First-principles data

crystal	space group	case	theory	remark	result
MoSi2-type Al2Fe	I4/mmm	-	PBEsol	doubtful: it relaxed to a cell whose proportions differ from the given one's by over 8%	atomic volume 12.5 Å³ per atom
SnGe4C	Imm2	under 3 GPa pressure	SevenNet-l3i5 (machine-learned potential)	-	atomic volume 20.3 Å³ per atom
La2NiSb	Amm2	-	PBEsol	-	lowest optical-branch frequency at the BZ center (negative for an imaginary mode) 53.84 1/cm
InZn3LaCa	P3m1	-	HSE06	-	incompressibility 43 GPa
Hf4AgC2S	P-6m2	-	HSE06	-	theoretical bandgap 0.00 eV
Co2NbMg	P4/mmm	-	PBEsol	-	transverse elastic wave velocity in the polycrystal 2.937 km/s; θD from elastic constants 405.7 K
niggliite (SnPt)	-	-	SG4	-	lowest optical-branch frequency at the BZ center (negative for an imaginary mode) 79.73 1/cm
Hg3ZnTe4	P-43m	-	PET-MAD-S 1.6+D3(BJ) (machine-learned potential)	-	ΔHf -0.28 eV atom⁻¹
InEr3C	Pm-3m	same cell size and shape as Er3InO	PBEsol	-	⟨dNN⟩ 2.561 Å; average nearest-neighbor distance at the 6-coordinate C site 2.365 Å
diniobium nitride	R-3m	-	LDA	-	electronic DOS in a window of about ±0.2 eV centered on the Fermi energy 0.662 states/eV per atom; mean magnitude of the group velocity on the Fermi surface 4.421 10⁵ m/s
TiTa2Mo	P4/mmm	-	WC	-	atomic volume 16.8 Å³ per atom
cesium hexafluoroosmate(V)	R-3m	-	HSE12	-	atomic volume 19.7 Å³ per atom